| compound | symmetry | case | functional | surface energy [J/m²] |
|---|---|---|---|---|
| AgCuHgS4Si | Pc | (010) face | r²SCAN | 0.2 |
| ordered ScMg0.5Zn1.5 | P-3m1 | (10-14) face | r²SCAN | 1.3 |
| MgHg2Cd2Te5 | I-4m2 | (100) surface | r2SCAN+rVV10 | 0.3 |
| BeI4Li2 | I-42m | (100) face | r2SCAN+rVV10 | 0.2 |